DFT results

We ran r2SCAN on Zr₄VCN₄ (I4mm, #107) and found that its D(E) averaged from about 0.2 eV below to about 0.2 eV above E_F is 0.410 states/eV per atom, its spin polarization near E_F is 42.72 % and its largest atomic spin magnetic moment is 1.839 μB.
We ran BEEF-vdW on a (100)-oriented surface of CaAlSi (I4₁md, #109) (8.4-Å-thick slab) and found that its D(E) averaged from about 0.2 eV below to about 0.2 eV above E_F is 0.510 states/eV per atom.
When Ti₅Pd₃ (P4/mmm, #123) is calculated with vdW-DF2, the D(E) averaged from about 0.2 eV below to about 0.2 eV above E_F is 0.818 states/eV per atom.
We ran LDA on a (112̄0)-oriented surface of SrCu₂Sn (P6₃/mmc, #194) (8.8-Å-thick slab) and found that its D(E) averaged from about 0.2 eV below to about 0.2 eV above E_F is 0.453 states/eV per atom.